DFT results

Crystal  Symmetry  System  Functional  Remark  Result  observed
Ti4CN3  Cmmm, orthorhombic  -  PW91  -  density of states within about 0.2 eV of the Fermi level 0.375 states/eV per atom  -
YLaSb2Te2  P4mm, tetragonal  -  DFT (PBE)  doubtful  density of states within about 0.2 eV of the Fermi level 0.149 states/eV per atom  -
PtNi3Si4  Pm, monoclinic  at 7.5 GPa  revPBE  -  density of states within about 0.2 eV of the Fermi level 0.278 states/eV per atom  -
CoPdPt2Ge2Si2  I4mm, tetragonal  +1.5% biaxial strain in the (001) plane, other dimensions held  DFT (PBEsol)  -  density of states within about 0.2 eV of the Fermi level 0.221 states/eV per atom; energy relative to the unstrained cell 6.959 meV/atom; mean in-plane stress, positive in tension 5.153 GPa  -
TiNb2Mo5  Cm, monoclinic  -2.4% biaxial strain in the (001) plane, other dimensions held  DFT (LDA)  -  density of states within about 0.2 eV of the Fermi level 0.621 states/eV per atom  -
NiAs-type PtSb  -  -  DFT (PBEsol)  -  density of states within about 0.2 eV of the Fermi level 0.442 states/eV per atom; mean Fermi velocity 8.050 10⁵ m/s; melting point 1212 K  melting point 1323 K (incongruent)
MgCo3O4  Pmm2  at 10 GPa  DFT (PBEsol)  -  density of states within about 0.2 eV of the Fermi level 0.624 states/eV per atom; spin polarisation near the Fermi level 8.38 %; largest spin moment on one atom 1.804 μB  -
ruthenium (Ru)  -  -  DFT (PBEsol)  -  density of states within about 0.2 eV of the Fermi level 0.789 states/eV per atom; mean Fermi velocity 6.606 10⁵ m/s  -
TaNbRu5Co  Immm, orthorhombic  -3% uniaxial strain along [100]  DFT (PBEsol)  -  density of states within about 0.2 eV of the Fermi level 1.126 states/eV per atom  -
face-centered cubic niobium  -  -  DFT (PBEsol)  -  density of states within about 0.2 eV of the Fermi level 1.483 states/eV per atom; mean Fermi velocity 5.254 10⁵ m/s  -
TeMoS6  P4/mmm, tetragonal  at 4 GPa  DFT (LDA)  doubtful  density of states within about 0.2 eV of the Fermi level 0.653 states/eV per atom  -
AlBAs2  P3m1, trigonal  -  r²SCAN+rVV10  -  density of states within about 0.2 eV of the Fermi level 0.290 states/eV per atom  -